DFT results

- CsCl-type ZrRh: r²SCAN shear modulus 24 GPa, Young's modulus 70 GPa
- GaAlSb2 in P-4m2, interstitial Mg: r²SCAN+rVV10, against HSE06's band edges defect's deepest level, from the nearer band edge 0.24 eV